Computed values

We ran r²SCAN on the (321) bcc Fe surface and found that its work function is 4.27 eV. In the lab, Fe (Im-3m) shows a work function of 4.7 eV (approximate).
When Cd6Mg5 (Cmmm) is calculated with r²SCAN, the ratio of the second-greatest to the greatest of the three principal plasma energies is 0.98, the share of sunlight that a flat surface absorbs is 16 %, the transmittance of daylight through a film 10 nm thick is 16.3 %, the plasmonic quality −ε1/ε2 at 555 nm is 1.97, the reflectance at 555 nm is 85 % and the contrast of the reflectance between polarisations at 555 nm is 2 points.
We ran strained cells' stresses (r2SCAN) on Ruddlesden–Popper O7Sn2Sr3 (Cmc21) and found that its longitudinal modulus, as AMSET was given it is 224 GPa.
When the (012) Al4CoNd surface (Pmma) (spin polarization neglected) is calculated with r²SCAN, the work function is 4.13 eV.
We ran r²SCAN on In8SbAs7 (F-43m) and found that its density is 5.54 g/cm³, its energy above competing phases is 13 meV/atom, its cohesive energy is 2.97 eV/atom and its states at Fermi level is 0.00 per eV per atom.
We ran r²SCAN on O4PbSe (P21/c) and found that its density is 6.42 g/cm³, its energy above competing phases is -106 meV/atom and its cohesive energy is 3.83 eV/atom. In experiments on O4PbSe (P21/c), the density is 6.37 g/cm³ (293 K).
When CuNb2Te4 (Pm) is calculated with r2SCAN+rVV10, the width of the hyperbolic range of photon energy is 0.00 eV, the chroma C* is 4, the lightness L* is 67, the redness a* is -1, the yellowness b* is -4 and the least plasma energy over polarisations is 1.26 eV.
We ran r2SCAN+D4 on the (001) Hf3Te2 surface (I4/mmm) and found that its work function is 4.04 eV.